First-principles data

Q: What does PBEsol on HSE06 geometries give for the Si–Mg complex (Si$_{\mathrm{Hf}}$–Mg$_{\mathrm{Hf}}$) in monoclinic hafnium oxide (charge -1, spin 1/2, about C1 symmetry, nucleus: Hf with 7 O at 2.06 to 2.24 Å, 3.06 Å from the atom with the most spin) (remark: this charge is never the stable one; the isotropic part lacks core polarization)?
A: The isotropic component of the ¹⁷⁷Hf hyperfine tensor is -8.15 MHz and the axial part (A∥ − A$_{iso}$)/2 of the ¹⁷⁷Hf hyperfine tensor is -0.36 MHz.